LDA run on orthorhombic Cu2GeSe3 (Imm2) finished: density of states within about 0.4 eV of the Fermi level = 0.200 states/eV per atom
r²SCAN run on MgIn2Ga (I-4m2), (110) facet, 8.8 Å thick film finished: mean distance to the nearest neighbour = 3.054 Å, distance between the film's outermost nuclei = 7.323 Å, shortest distance between two atoms = 3.036 Å
r2SCAN+SOC run on CrTi2Ge2 (P4/mbm), tungsten-on-titanium substitution, 1 of 12 replaced finished: density of states within about 0.4 eV of the Fermi level = 0.552 states/eV per atom
r2SCAN+D3(BJ)-ATM run on cubic SrTiO3 (Pm-3m), neutral titanium-on-strontium antisite, 40-atom supercell, elemental reference states (remark: doubtful: the cell's symmetry or starting geometry may have kept it from a lower structure) finished: formation energy = 4.62 eV
PET-OMAD-S (machine-learned potential) run on IrRhGe4 (I41/amd), (110) facet, 4.2 Å thick film finished: surface energy = 1.06 J/m2
HSE06 run on Y5Te, slab model of the (110) surface, ≈13 Å thick, Y → Lu substitution at the outermost Y sites finished: computed band gap = 0.00 eV
HSE06 run on KAgF5 (C2/m), (100) facet, 12.7 Å thick film finished: computed band gap = 0.00 eV
r2SCAN+D3(BJ) run on As3Se2 (C2/m) (remark: doubtful: the cells may differ in a second way, such as a distortion that only some of them made, so their differences needn't come from the stated change) finished: density of states within about 0.4 eV of the Fermi level = 0.354 states/eV per atom
MS-B86bl run on LiInSe2 (I41/amd) finished: formation energy = -0.75 eV/atom
r²SCAN run on Zr3S2Se4 (R3) finished: mean electron effective mass = 0.58 m_e
HSE06 run on GaAl2P2Sb (Cm) (remark: doubtful) finished: mean electron effective mass = 0.34 m_e
r²SCAN run on 1T-PdTe2, chromium-on-palladium substitution, 1 of 9 replaced finished: substitution energy = 0.06 eV
HSE06 run on NbRh (P4/mmm), platinum-on-rhodium substitution, 1 of 16 replaced finished: density of states within about 0.4 eV of the Fermi level = 0.698 states/eV per atom
PET-MAD-S 1.6 (machine-learned potential) run on hexagonal InGaO3, phosphorus-on-gallium substitution, 1 of 6 replaced finished: substitution energy = 2.87 eV
PBEsol run on Cs2HgF6 (Fm-3m) finished: elastic constant C11 = 10.73 GPa, elastic constant C12 = 16.08 GPa, elastic constant C44 = 5.31 GPa
HSE06 run on CdSnAs2 (P-4m2), neutral cadmium-on-arsenic antisite, 32-atom supercell, elemental reference states (remark: doubtful: it includes the strain energy of another functional's geometry) finished: formation energy = 1.64 eV